α-cristobalite SiO<sub>2</sub>(101) surface with 4.9 single silanol groups/nm², reaction O-H* + SiMe(OMe)3 + H2O → O-SiMe(OMe)2* + MeOH + H2O (first ligand exchange), computational cell spanning 1.63 nm^2
functional: HSE06-D3(BJ)//r2SCAN+rVV10
remark: not checked against measurements
E<sub>ads</sub> of both molecules co-adsorbed before reaction, negative when bound: -1.84 eV
energy of reaction ΔE<sub>r</sub> (reactants and products both separated): -0.66 eV
overall reaction energy at the most favourable site found (isolated reactants → isolated products): -0.94 eV
ΔE<sub>rxn</sub> from separated reactants to products still adsorbed on the surface: -1.81 eV
E<sub>des</sub> of both gaseous products: 1.15 eV